Simulation summary

Calculations on the first transition state (TS1) for aqueous Si-N scission in the SiCN model cluster Si(NH2)3-N(CH3)2 by HF in the presence of H3O⁺ (3 further explicit waters, etchant at 1 mol/L, its parts already together, associative path; at this point: Si-F forms) with ωB97M-V/SMD//B3LYP-D4 yield a Wiberg index of the scissile Si–N bond to the leaving group of 0.53, a central Si atomic charge (IAO) of 1.76 e, a q_IAO(leaving N) of -0.49 e and a Wiberg bond index of the forming Si–F bond of 0.13.
With ωB97M-V/SMD//B3LYP-D4, we obtain for the first intermediate in the aqueous cleavage of the Si-N bond of Si(NHSiH3)2F-NHSiH3 (a cluster model of silicon nitride) by HF2⁻ (3 further explicit waters, etchant at 1 mol/L, associative path; at this point: adduct) a Wiberg index of the scissile Si–N bond to the leaving group of 0.72, a central Si atomic charge (IAO) of 1.81 e and a q_IAO(leaving N) of -1.16 e.
Calculations on TS3 of the aqueous Si(NHSiH3)2(OH)-NHSiH3 + HF2⁻ reaction (Si–N cleavage, cluster model of SiN_x) (3 further explicit waters, etchant at 1 mol/L, associative path; at this point: Si-N breaks) with ωB97M-V/SMD//B3LYP-D4 yield a Wiberg index of the scissile Si–N bond to the leaving group of 0.17, a central Si atomic charge (IAO) of 1.84 e and a q_IAO(leaving N) of -0.99 e.
With ωB97M-V/SMD//B3LYP-D4, we obtain for the third intermediate in the aqueous cleavage of the Si-N bond of Si(NH2)2F-NHSiH3 (a cluster model of silicon nitride) by HF with HCl (3 further explicit waters, etchant at 1 mol/L, its parts already together, associative path; at this point: adduct) a Wiberg index of the scissile Si–N bond to the leaving group of 0.45, a central Si atomic charge (IAO) of 1.85 e, a q_IAO(leaving N) of -0.93 e and a Wiberg bond index (WBI) for the new Si-O bond of 0.43.
With ωB97M-V/SMD//B3LYP-D4, we obtain for the first intermediate in the aqueous cleavage of the Si-N bond of SiF3-N(SiH3)2 (a cluster model of silicon nitride) by HF with acetic acid (3 further explicit waters, etchant at 1 mol/L, its parts already together, associative path; at this point: adduct) a Wiberg index of the scissile Si–N bond to the leaving group of 0.74, a central Si atomic charge (IAO) of 2.00 e and a q_IAO(leaving N) of -1.34 e.
Calculations on the sixth transition state in the aqueous cleavage of the Si-N bond of Si(NH2)3-NHSi(NH2)3 (a cluster model of silicon nitride) by acid hydrolysis with H3O⁺ (3 further explicit waters, etchant at 1 mol/L, associative path; at this point: Si-N breaks) with ωB97M-V/SMD//B3LYP-D4 yield a Wiberg index of the scissile Si–N bond to the leaving group of 0.09, a central Si atomic charge (IAO) of 1.80 e and a q_IAO(leaving N) of -1.02 e.
With ωB97M-V/SMD//B3LYP-D4, we obtain for the second intermediate in the aqueous cleavage of the Si-N bond of SiF3-N(SiH3)2 (a cluster model of silicon nitride) by F⁻ with NH4⁺ (3 further explicit waters, etchant at 1 mol/L, its parts already together, associative path; at this point: adduct) a Wiberg index of the scissile Si–N bond to the leaving group of 0.61, a central Si atomic charge (IAO) of 1.93 e, a q_IAO(leaving N) of -1.33 e and a Wiberg bond index (WBI) for the new Si-O bond of 0.36.
Calculations on the fifth transition state in the aqueous cleavage of the Si-N bond of Si(NH2)2F-N(SiH3)2 (a cluster model of silicon nitride) by water (helped by H3PO4) (3 further explicit waters, etchant at 1 mol/L, associative path; at this point: H transfer) with ωB97M-V/SMD//B3LYP-D4 yield a Wiberg index of the scissile Si–N bond to the leaving group of 0.61, a central Si atomic charge (IAO) of 1.79 e and a q_IAO(leaving N) of -1.32 e.
Calculations on TS3 (Si–N bond cleavage by H3PO4, Si nitride model cluster Si(NHSiH3)(NH2)2-NHSiH3, aqueous phase) (3 further explicit waters, etchant at 1 mol/L, associative path; at this point: Si-N breaks) with ωB97M-V/SMD//B3LYP-D4 yield a Wiberg index of the scissile Si–N bond to the leaving group of 0.12, a central Si atomic charge (IAO) of 1.80 e and a q_IAO(leaving N) of -1.00 e.
With ωB97M-V/SMD//B3LYP-D4, we obtain for the fourth transition state in the aqueous cleavage of the Si-N bond of Si(NH2)2(OH)-NHSiH3 (a cluster model of silicon nitride) by HCl (3 further explicit waters, etchant at 1 mol/L, its parts already together, associative path; at this point: Si-N breaks and Si-Cl breaks) a Wiberg index of the scissile Si–N bond to the leaving group of 0.17, a central Si atomic charge (IAO) of 1.69 e and a q_IAO(leaving N) of -0.98 e.
With ωB97M-V/SMD//B3LYP-D4, we obtain for the first intermediate of Si–N bond scission in Si(NH2)3-NHBH2 (SiBN cluster model) by H3PO4 in water (3 further explicit waters, etchant at 1 mol/L, associative path; at this point: adduct) a Wiberg index of the scissile Si–N bond to the leaving group of 0.69, a central Si atomic charge (IAO) of 1.76 e, a q_IAO(leaving N) of -0.94 e and a Wiberg bond index (WBI) for the new Si-O bond of 0.66.
With ωB97M-V/SMD//B3LYP-D4, we obtain for the second transition state in the aqueous cleavage of the Si-N bond of Si(NHSiH3)2F-NHSiH3 (a cluster model of silicon nitride) by two HF (3 further explicit waters, etchant at 1 mol/L, its parts already together, associative path; at this point: Si-N breaks) a Wiberg index of the scissile Si–N bond to the leaving group of 0.15, a central Si atomic charge (IAO) of 1.91 e and a q_IAO(leaving N) of -0.98 e.